Computed values

Q: What does Boltzmann equation in r2SCAN give for AgCuZnSnTe4 (space group I-4)?
A: The r2SCAN average phonon linewidth-to-frequency ratio at 300 K is 2.1 %.

Q: What does Boltzmann equation in r2SCAN give for CuIn2AsTe2 (space group I-4m2)?
A: The r2SCAN average phonon linewidth-to-frequency ratio at 300 K is 1.3 %.

Q: What does Boltzmann equation in r2SCAN give for K2Pb2Ge2O7 (space group P-3)?
A: The r2SCAN average phonon linewidth-to-frequency ratio at 300 K is 38.5 %.

Task: estimate the Boltzmann equation in r2SCAN result for RbHI2 (space group I4/mcm).
Answer: r2SCAN average phonon linewidth-to-frequency ratio at 300 K 14.5 %

Task: estimate the Boltzmann equation in r2SCAN result for LaInO (space group P4/nmm) (temperature: 300).
Answer: r2SCAN average phonon linewidth-to-frequency ratio at 300 K 7.0 % and off-diagonal fraction κOD/κL at 300 K (BTE, r2SCAN) 4.29 %

Task: estimate the Boltzmann equation in r2SCAN result for Ca3ZnO4 (space group Cm).
Answer: r2SCAN average phonon linewidth-to-frequency ratio at 300 K 9.0 %

Task: estimate the Boltzmann equation in r2SCAN result for LiLaTe2 (space group R-3m).
Answer: r2SCAN average phonon linewidth-to-frequency ratio at 300 K 39.9 %

Task: estimate the Boltzmann equation in r2SCAN result for TlY5Te5 (space group Cm) (temperature: 300).
Answer: r2SCAN average phonon linewidth-to-frequency ratio at 300 K 0.8 % and off-diagonal fraction κOD/κL at 300 K (BTE, r2SCAN) 3.31 %

Task: estimate the Boltzmann equation in r2SCAN result for langasite-type Ca3Ga3TaSi2O14.
Answer: r2SCAN average phonon linewidth-to-frequency ratio at 300 K 13.4 %

Q: What does Boltzmann equation in r2SCAN give for Ag2SiP2 (space group I-42d)?
A: The r2SCAN average phonon linewidth-to-frequency ratio at 300 K is 14.2 %.

Task: estimate the Boltzmann equation in r2SCAN result for K8Bi2Te (space group Immm).
Answer: r2SCAN average phonon linewidth-to-frequency ratio at 300 K 21.6 %

Task: estimate the Boltzmann equation in r2SCAN result for Tl2Te3 (space group Cc).
Answer: r2SCAN average phonon linewidth-to-frequency ratio at 300 K 31.4 %